Simulation summary

Formula & Space group & Method & Result \\
\hline
La$_6$Zn$_3$Al intermetallic & P2$_1$/m, no. 11 & r2SCAN meta-GGA & V$_{zz}$ at the Al nucleus -0.78 ×10²¹ V/m²; EFG asymmetry (Al) 0.99; Al NQCC (absolute value) 2.77 MHz; maximum aluminum nuclear quadrupole resonance (NQR) frequency 0.734 MHz \\
rubidium indium antimonide (Rb$_3$InSb$_2$) & Ibam, no. 72 & r2SCAN+rVV10 & V$_{zz}$ at the In nucleus -0.56 ×10²¹ V/m²; EFG asymmetry (In) 0.07; In NQCC (absolute value) 10.5 MHz; maximum indium nuclear quadrupole resonance (NQR) frequency 1.75 MHz; V$_{zz}$ at the Sb nucleus -25.6 ×10²¹ V/m²; EFG asymmetry (Sb) 0.19 \\